First-principles data

HSE06 gives intermetallic CoCu5 (space group Cmmm) a formation energy of 0.00 eV atom⁻¹.